Calculations on a Sb dopant on a Ge site (site 3 of 3) in GeSi3 in P3m1 (1 in every 9 substituted) with r²SCAN yield a lattice parameter a of 3.884 Å, a c of 19.27 Å, a mean dopant-site bond length (CN = 4) of 2.581 Å and a relative change in volume per atom of 1.433 %.
With PBE, we obtain for a neutral Ni antisite on the Co site in CoNiSi in F-43m (24-atom supercell) an average outward movement of the atoms coordinating the defect site of 0.039 Å and a largest atomic shift in the host crystal of 0.039 Å.
Calculations on CsSc3Au2Te6 in C2/m with LDA (remark: without LO-TO splitting) yield a highest phonon wavenumber at q = 0 (without LO–TO splitting) of 245 cm-1.
With HSE06@PBE, we obtain for the α-quartz germanium dioxide(0001) surface (5.7 Å thick film) a theoretical band-gap energy of 3.95 eV. As measured, bulk GeO2 (hexagonal, quartz type, P3121) has a band gap of 6.6 eV.
With LDA+SOC, we obtain for zinc-blende SnGe a D(E) averaged from about 0.4 eV below to about 0.4 eV above EF of 0.070 states/eV per atom.
With PBE, we obtain for a two-dimensional crystal of ScBiSSeTe a CBM effective mass of 0.39 mₑ.
With PBEsol, we obtain for a two-dimensional crystal of vanadium tetrafluoride (VF4) a maximum local spin moment of 1.072 μB.
Calculations on a Ni dopant on a Co site (site 1 of 2) in LiCo2 in P63/mmc (12.5% Ni substitution) with r²SCAN yield a D(E) averaged from about 0.4 eV below to about 0.4 eV above EF of 0.729 states/eV per atom, a spin polarization ratio near the Fermi energy of -66.18 %, a net spin magnetisation per cell of 12.35 μB and a maximum local spin moment of 1.954 μB.
With HSE06@PBE, we obtain for Ta2O5 in Pmmn a theoretical band-gap energy of 4.00 eV. As measured, Ta2O5 (phase not stated) has a band gap of 4.2 eV (300 K).
Calculations on GaAl2As2Sb in Cm with PBE yield a lattice parameter a of 13.83 Å, a length of lattice vector b of 4.178 Å, a c of 5.899 Å, a density ρ of 4.256 g cm⁻³, a mean NN distance of 2.518 Å and a lattice parameter β (conventional cell) of 115.1 degrees.
Calculations on a sheet of MnBiInTe4 in R3m (1 layer) with LDA yield a net magnetic moment μ of 0.70 μ_B/atom.
Calculations on a sheet of Hf2ZrS6 in C2/m (2 layers) with PBE+D3(BJ) yield a mean NN distance of 2.544 Å, a separation of the outermost nuclei along the surface normal of 8.697 Å and a mean interlayer distance of 5.776 Å.
With LDA, we obtain for the 9R-zinc sulfide(11-20) surface (5.8 Å thick film) an electron affinity (EA) of 3.47 eV. In the lab, ZnS (phase not stated) shows an electron affinity of 3.9 eV (300 K).
With PBE, we obtain for the (100) face of zirconium titanate (ZrTiO4) in C2/m (6.1 Å thick film) a valence band maximum below the vacuum level of 7.68 eV.
With PBE0@PBE, we obtain for a sheet of SnGeBi4Te8 in C2/m (2 layers) a valence band maximum below the vacuum level of 5.35 eV.
Calculations on Nb3CN2 in P-6m2 with AM05 yield a D(E) averaged from about 0.4 eV below to about 0.4 eV above EF of 0.390 states/eV per atom.